Simulation summary

With RPBE-D3//r²SCAN+rVV10, we obtain for NH2* on bixbyite Y2O3(111) fluorinated to 9.3 F per nm² (molecular adsorption, coverage 0.52 nm⁻²) (remark: not checked against measurements; one of several forms of this termination) an adsorbate binding energy Eb (more negative = stronger binding) of -0.68 eV.

Calculations on Co(acac)2 adsorbed on Co/Si-terminated CoSi(100) precovered with 14.1 Si per nm² (1.56 nm² cell, acac: acetylacetonate) with rev-vdW-DF2 (remark: this method missed its lab check on clean surfaces; the surface itself rearranges; an adsorbed state may be short-lived) yield an adsorption energy ΔE_ads (exothermic negative) of -2.36 eV and an E_ads − E_ads(clean surface), positive if weaker of 0.54 eV.

With rev-vdW-DF2, we obtain for Ni(iPr-dad)2 adsorbed on Ni/Si-terminated NiSi(111) precovered with 3.9 I per nm² (1.54 nm² cell, iPr-dad: 1,4-diisopropyl-1,4-diazabutadiene) (remark: this method missed its lab check on clean surfaces) an adsorption energy ΔE_ads (exothermic negative) of -1.19 eV.

Calculations on HCOOH adsorbed on Rh(111) precovered with 1.9 (EtCp) per nm² (1.57 nm² cell) with rev-vdW-DF2 (remark: this method missed its lab check on clean surfaces) yield an adsorption energy ΔE_ads (exothermic negative) of -0.64 eV.

Calculations on Mo(CO)6 adsorbed at the hydroxylated (111) facet of bixbyite-structured In2O3 bearing 3.4 bridging OH groups per nm² (molecular adsorption, coverage 0.56 nm⁻²) with r²SCAN+rVV10 (remark: not checked against measurements) yield an adsorbate binding energy Eb (more negative = stronger binding) of -0.94 eV.

With RPBE//rev-vdW-DF2, we obtain for Ti(CH3)2Cp2 adsorbed on Si-terminated C54-TiSi2(111) precovered with 13.2 H per nm² (1.82 nm² cell) (remark: the same calculation in rev-vdW-DF2 missed its lab check on clean surfaces; the surface itself rearranges; the layer rearranges into a lower form than its reference; the layer has a lower arrangement that the search missed; the search may have missed a lower arrangement of the layer; may include a further rebuilding of the surface) an adsorption energy ΔE_ads (exothermic negative) of 0.40 eV and an E_ads − E_ads(clean surface), positive if weaker of 0.03 eV.

Calculations on (CH3)3CNH2 on CO-precovered Mo(110) (10.7 CO/nm²) (in-plane cell area 1.12 nm²) with r²SCAN+rVV10//rev-vdW-DF2 (remark: the same calculation in rev-vdW-DF2 missed its lab check on clean surfaces) yield an adsorption energy ΔE_ads (exothermic negative) of -0.40 eV.

Calculations on chlorine atom adsorbed on Al/Co-terminated CoAl (110) with Al precoverage of 13.2 per nm² (in-plane cell area 0.91 nm²) with rev-vdW-DF2 (remark: this method missed its lab check on clean surfaces; the surface itself rearranges) yield an adsorption energy ΔE_ads (exothermic negative) of -4.10 eV and an E_ads − E_ads(clean surface), positive if weaker of -0.28 eV.

Calculations on Rh(CH2CHCH2)(CO)2 adsorbed on silicon-terminated RhSi(011) with the MnP structure (lattice axes b < a < c) and a precoverage of 12.6 H per nm² (in-plane cell area 1.58 nm²) with RPBE//rev-vdW-DF2 (remark: the same calculation in rev-vdW-DF2 missed its lab check on clean surfaces; the layer rearranges into a higher form than its reference, and a lower one may exist) yield an adsorption energy ΔE_ads (exothermic negative) of 0.43 eV and an E_ads − E_ads(clean surface), positive if weaker of 1.46 eV.

With r²SCAN+rVV10, we obtain for acetic acid adsorbed on α-quartz SiO2(0001) with 9.7 F per nm² (molecular adsorption, coverage 0.70 nm⁻²) (remark: not checked against measurements) an adsorbate binding energy Eb (more negative = stronger binding) of -0.46 eV.

With r²SCAN+rVV10, we obtain for SiMe3Cl adsorbed on fluorinated monoclinic ZrO2(001), with 7.5 bridging F per nm² (coverage 0.93 per nm², intact) (remark: not checked against measurements; at best metastable, as a reacted form is lower in r2SCAN+rVV10) an adsorbate binding energy Eb (more negative = stronger binding) of -0.80 eV.

Calculations on CF3 on Si(111) terminated by one H atom per surface Si atom (molecular adsorption, coverage 0.87 nm⁻²) with r²SCAN+rVV10 (remark: not checked against measurements; at best metastable, as a reacted form is lower in r2SCAN+rVV10; a bond of the surface opens) yield an adsorbate binding energy Eb (more negative = stronger binding) of -0.37 eV.